DFT results

1. cristobalite-like GeSe2 in I-42d, 600 K: r2SCAN+rVV10 force from third-order IFCs as % of that from second-order IFCs at classical thermal displacements 24, percentage contribution of four-phonon processes to the scattering of heat-carrying phonons 20, percentage contribution of tunneling to thermal conductivity 6
2. CeScS3 in Pnma, 600 K: r2SCAN force from third-order IFCs as % of that from second-order IFCs at classical thermal displacements 24, percentage contribution of four-phonon processes to the scattering of heat-carrying phonons 22, percentage contribution of tunneling to thermal conductivity 30
3. CaNi2Fe(PO4)3 in Imma, at 600 K: r2SCAN+U force from third-order IFCs as % of that from second-order IFCs at classical thermal displacements 19, percentage contribution of four-phonon processes to the scattering of heat-carrying phonons 20, percentage contribution of tunneling to thermal conductivity 32
4. RuSeS in P2_13, 300 K: r2SCAN force from third-order IFCs as % of that from second-order IFCs at classical thermal displacements 10, percentage contribution of four-phonon processes to the scattering of heat-carrying phonons 1, percentage contribution of tunneling to thermal conductivity 1
5. Ba3Hf2TiO9 in P-3m1, 600 K: r2SCAN force from third-order IFCs as % of that from second-order IFCs at classical thermal displacements 19, percentage contribution of four-phonon processes to the scattering of heat-carrying phonons 17, percentage contribution of tunneling to thermal conductivity 23
6. FeAuO4 in I4_1md, 600 K: r2SCAN+U force from third-order IFCs as % of that from second-order IFCs at classical thermal displacements 19, percentage contribution of four-phonon processes to the scattering of heat-carrying phonons 19, percentage contribution of tunneling to thermal conductivity 8
7. half-Heusler ZrRuTe, 300 K: r2SCAN force from third-order IFCs as % of that from second-order IFCs at classical thermal displacements 13, percentage contribution of four-phonon processes to the scattering of heat-carrying phonons 5, percentage contribution of tunneling to thermal conductivity 1
8. Cd2SeS in P-4m2, 300 K: r2SCAN+rVV10 force from third-order IFCs as % of that from second-order IFCs at classical thermal displacements 24, percentage contribution of four-phonon processes to the scattering of heat-carrying phonons 41, percentage contribution of tunneling to thermal conductivity 1